Computed values

We ran PBE on ordered Ga0.75Al0.25N [R-3m] ((0001)-plane biaxial strain: +0.75%) (remark: doubtful) and found that its hole conductivity effective mass (directional harmonic mean) is 0.718 m_e.
We ran PBEsol on ordered Sc0.625Al0.375N [R-3m] (at a pressure of 4 GPa) (remark: doubtful: the gap is so narrow that the bands may be inverted) and found that its hole conductivity effective mass (directional harmonic mean) is 0.439 m_e.
When K2PbSnI6 [P4/mmm] is calculated with PBE, the hole conductivity effective mass (directional harmonic mean) is 0.090 m_e.
When ScSn2NbO6 [P4/mmm] is calculated with r²SCAN (remark: doubtful), the hole conductivity effective mass (directional harmonic mean) is 0.428 m_e.
We ran PBE on cubic hafnia and found that its hole conductivity effective mass (directional harmonic mean) is 0.731 m_e.
When beta-tridymite SiO2 [P63/mmc] (at 2 GPa) is calculated with r²SCAN (remark: doubtful), the hole conductivity effective mass (directional harmonic mean) is 1.460 m_e.
We ran RPBE on MgZn2O3 [Cmc21] (under +3% shear between [010] and [100]) and found that its hole conductivity effective mass (directional harmonic mean) is 0.851 m_e, its strain energy is 1.504 meV/atom and its stress in shear is 1.218 GPa.
We ran PBEsol on KCrO2 [C2/m] (remark: doubtful) and found that its hole conductivity effective mass (directional harmonic mean) is 2.959 m_e.
We ran PBEsol+U on octalithium stannate [P63cm] and found that its hole conductivity effective mass (directional harmonic mean) is 1.962 m_e.
We ran r²SCAN on HfZr2SiO8 [C222] (remark: doubtful) and found that its hole conductivity effective mass (directional harmonic mean) is 3.220 m_e.
When Sn3S4Se2 [P-3m1] ((0001)-plane biaxial strain: -1.5%) is calculated with PBE+D3(BJ), the hole conductivity effective mass (directional harmonic mean) is 0.523 m_e.
When lithium hexafluorostannate [P-31m] (uniaxial strain ε = +1% along [11-20]) is calculated with PW91 (remark: doubtful), the hole conductivity effective mass (directional harmonic mean) is 2.574 m_e.
When zhangpeishanite (BaFCl) (at a pressure of 0.5 GPa) is calculated with rSCAN, the hole conductivity effective mass (directional harmonic mean) is 1.584 m_e.
We ran LAK on Sr2MgPb2O7 [P-421m] (remark: doubtful) and found that its hole conductivity effective mass (directional harmonic mean) is 1.341 m_e.
We ran GFN1-xTB (tight binding) on PbSi3C4 [P-43m] and found that its hole conductivity effective mass (directional harmonic mean) is 1.267 m_e, its shear modulus (VRH average) is 111.0 GPa, its Hill-averaged Young's modulus is 276.2 GPa, its highest Gamma-point phonon wavenumber of the calculated cell is 688.2 cm-1 and its energy difference ΔE with respect to the Amm2 ordered configuration is -20.40 meV/atom.
When ordered Hf0.25Ti0.75O2 [P2/m] is calculated with PBEsol+U, the hole conductivity effective mass (directional harmonic mean) is 2.066 m_e.
When Mg4PdO6 [R-3c] is calculated with PBE, the hole conductivity effective mass (directional harmonic mean) is 2.966 m_e.
When 4H-SiC [P63mc] is calculated with PBE, the hole conductivity effective mass (directional harmonic mean) is 0.620 m_e. Experiment gives SiC (P63mc) a hole mass of 1 m_e (4H, 300 K).
When BAlN2 [P-6m2] is calculated with PBE (remark: doubtful), the hole conductivity effective mass (directional harmonic mean) is 1.239 m_e.
We ran PBEsol on ordered Ge0.2Si0.8C [I-4m2] (cell parameters taken from SnSi4C5) and found that its hole conductivity effective mass (directional harmonic mean) is 0.454 m_e.
When Si2GeN4 [P21/m] is calculated with GFN1-xTB (tight binding), the hole conductivity effective mass (directional harmonic mean) is 2.090 m_e.
We ran PBEsol on ScIn2GaO6 [R3] (uniaxial strain ε = -2% along [1-100]) (remark: doubtful) and found that its hole conductivity effective mass (directional harmonic mean) is 1.822 m_e.
We ran PBE on Sc5InN6 [C2/m] and found that its hole conductivity effective mass (directional harmonic mean) is 0.509 m_e.
We ran PBEsol on cubic perovskite BTO (under +2.25% shear between [001] and [110]) and found that its hole conductivity effective mass (directional harmonic mean) is 1.088 m_e, its strain energy is 2.534 meV/atom and its stress in shear is 2.865 GPa.
We ran LDA on W3MoSe8 [Imm2] (+1% biaxial strain in the (001) plane) and found that its hole conductivity effective mass (directional harmonic mean) is 0.863 m_e.
When a 2D form of molybdenum diselenide is calculated with PBEsol, the hole conductivity effective mass (directional harmonic mean) is 0.640 m_e and the average in-plane Young's modulus of the sheet is 113.5 N/m.
When strontium aluminum niobate [P4/mmm] is calculated with PBE+rVV10L (remark: doubtful), the hole conductivity effective mass (directional harmonic mean) is 1.257 m_e.
When Cs2YAgF6 [Fm-3m] ((110)-plane biaxial strain: +4.5%) is calculated with AM05 (remark: doubtful), the hole conductivity effective mass (directional harmonic mean) is 2.281 m_e.
When In2SeS [Pmn21] is calculated with GLLB-SC, the hole conductivity effective mass (directional harmonic mean) is 0.779 m_e.
When CsGeI2Br [P4/mmm] is calculated with r²SCAN, the hole conductivity effective mass (directional harmonic mean) is 0.059 m_e.
When Be2YN2Cl [P-6m2] ((0001)-plane biaxial strain: -1.6%) is calculated with LDA (remark: doubtful), the hole conductivity effective mass (directional harmonic mean) is 1.030 m_e.
When Mg3Se2S [Cmc21] (ε_biax = +1.5% in the (010) plane, all other strains zero) is calculated with PBEsol, the hole conductivity effective mass (directional harmonic mean) is 0.616 m_e, the strain energy is 3.704 meV/atom and the average in-plane stress (tensile positive) is 1.586 GPa.